- Ru1 Zn1 [R-3m, no. 166]: r2SCAN meta-GGA net spin moment 0.0 μB per atom
- Li3Y4Mg29 [P3m1]: r2SCAN meta-GGA density 2.07 g/cm³, ΔE vs. competing phases 70 meV atom⁻¹, crystal binding energy relative to isolated atoms 1.96 eV/atom, density of states at the Fermi level 0.53 per eV per atom